Simulation summary

Crystal	Symmetry	Case	Theory	Remark	Result	expt.
TaMo3Se8	Pm	Fe substituting for Mo (site 3 of 3), 1 in 6	r2SCAN+rVV10	-	D(E) averaged from about 0.4 eV below to about 0.4 eV above EF 0.145 states/eV per atom	-
orthorhombic GaInS2Se	Cmc21, No. 36	-	r2SCAN+D3(BJ)	-	hole effective mass mh* harmonically averaged over directions 0.840 m_0	-
(100) triclinic NaBH3 surface	P-1, No. 2	14.3 Å film	TM	doubtful: a missing or small moment may come from starting with too little spin, or none	work function Φ 3.96 eV	-
CaRuO3	P6322	-	PBEsol	-	D(E) averaged from about 0.4 eV below to about 0.4 eV above EF 0.572 states/eV per atom	-
hexagonal TmH3	P63/mmc, No. 194	-	PBEsol+SOC	-	magnetic moment per atom 0.38 μB/atom	-
FeBi2HfO6	P21/c	(010) surface, 6.0 Å film	AM05	-	VBM depth below vacuum 3.56 eV	-
(100) tetragonal RuMnCaSi2 surface	I-4m2, No. 119	7.9 Å film	HSE06	-	D(E) averaged from about 0.2 eV below to about 0.2 eV above EF 0.362 states/eV per atom; spin polarization near EF -25.54 %; maximum local spin moment 4.010 μB	-
Au8Sn	I4/mmm	-	HSE06	-	D(E) averaged from about 0.4 eV below to about 0.4 eV above EF 0.253 states/eV per atom	-
CdCl2	R-3m	sheet, 3 layers	LDA	-	cleavage energy 0.22 J/m^2	-
monoclinic ScY5N6	C2/m, No. 12	-	PET-OMat-S+D3(BJ) (machine-learned potential)	-	lowest ω_opt(Γ) (< 0 if imaginary) 133.5 cm⁻¹	-
Zr2HfS3Se3	-	neutral sulfur vacancy defect (Vac(S)) (next to 1 Hf and 2 Zr) in a sheet, 27-atom cell	mTASK	doubtful	VBM depth below vacuum 4.35 eV	-
tetragonal Pt3Fe	P4/mmm, No. 123	chromium-for-iron substitution (Cr(Fe)), 1 in 8	PET-OMat-S (machine-learned potential)	-	substitutional energy -0.09 eV	-
(001) orthorhombic ZnSiO3 surface	Pnma, No. 62	9.6 Å film	HISS	-	calculated minimum vertical band gap 5.603 eV	-
Ti6C5	-	(110) surface slab, about 9 Å thick	HSE06	-	calculated VBM–CBM gap 0.00 eV	-
rhombohedral LaFAt2	R3m, No. 160	-	PET-MAD-S 1.6+D3(BJ) (machine-learned potential)	-	mean atomic volume 32.4 Å3/atom	-
Ti2ZrMoSe8	-	S substituting for Se (next to 1 Mo and 2 Ti) in a sheet, 1 in 16	HSE06	doubtful: it includes the strain energy of another functional's geometry	substitutional energy -0.23 eV	-
TaIrRh	P63/mmc	neutral Ir-on-Ta antisite, 36-atom cell	N12	-	D(E) averaged from about 0.4 eV below to about 0.4 eV above EF 0.794 states/eV per atom	-
monoclinic ordered BaMg2Te2.5S0.5	C2, No. 5	-	HSE06	-	theoretical density 4.595 g/cm^3; average nearest-neighbour interatomic distance 2.833 Å; a 7.326 Å; b lattice parameter 14.58 Å; c-axis lattice parameter 7.314 Å; conventional-cell β 105.4 deg	-
cubic K4H3F	Pm-3m, No. 221	neutral fluorine vacancy defect (Vac(F)), 32-atom cell, from the pure elements	PBEsol	-	E_f 5.97 eV	-
(110) tetragonal Pt3Co surface	P4/mmm, No. 123	3.8 Å film	PET-OMat-S (machine-learned potential)	-	surface energy 2.03 J/m^2	-
MgZrRh	P4/nmm	(100) surface, 13.0 Å film	r2SCAN	-	surface energy 1.88 J/m^2	-
trigonal VW3S4Se4	P3m1, No. 156	neutral sulfur vacancy defect (Va(S)) (site 1 of 4), 36-atom cell	rVV10	-	D(E) averaged from about 0.4 eV below to about 0.4 eV above EF 0.183 states/eV per atom; spin polarization near EF -27.20 %; M_tot per cell 2.626 μB; maximum local spin moment 0.803 μB	-
orthorhombic Al6Cu5Ni	Cmmm, No. 65	-	MACE-MPA-0 (machine-learned potential)	-	mean atomic volume 12.9 Å3/atom	-
Ca2Cu4Zn3Al	P-4m2	neutral Cu-on-Zn antisite (4-fold site), 30-atom cell	HSE06	-	D(E) averaged from about 0.4 eV below to about 0.4 eV above EF 0.359 states/eV per atom	-
orthorhombic Zn5Pd	Amm2, No. 38	-	HSE06	-	D(E) averaged from about 0.4 eV below to about 0.4 eV above EF 0.227 states/eV per atom	-
(100) orthorhombic Ag2GeS3 surface	Imm2, No. 44	7.6 Å film	HSE06	-	VBM depth below vacuum 6.36 eV	-
(101) tetragonal AuZr surface	P4/mmm, No. 123	9.8 Å film	LDA+SOC	-	D(E) averaged from about 0.2 eV below to about 0.2 eV above EF 1.216 states/eV per atom	-
Sc4PtNi2Au	R-3m	(10-10) surface, 3.9 Å film	HSE06	-	D(E) averaged from about 0.2 eV below to about 0.2 eV above EF 0.578 states/eV per atom	-
β-GaS	P63/mmc, No. 194	-	HSE06+D3(BJ)	-	calculated largest energy gap near the Fermi level 2.424 eV; calculated energy gap between occupied and unoccupied states 2.424 eV	band gap = 2.5 eV
MgZnSe2	I-42d	(110) surface, 8.2 Å film	HSE06	-	calculated minimum vertical band gap 3.357 eV	-
(11-20) hexagonal Zr2Hf surface	P6/mmm, No. 191	9.9 Å film	PBEsol	-	work function Φ 4.27 eV	-
tetragonal IrLaSiN	P4/nmm, No. 129	lead-for-iridium substitution (Pb(Ir)), 1 in 8	r2SCAN	-	a 4.026 Å; c-axis lattice parameter 8.351 Å; average nearest-neighbor distance at the 4-coordinate dopant site 2.603 Å; change in cell volume per atom 2.031 %	-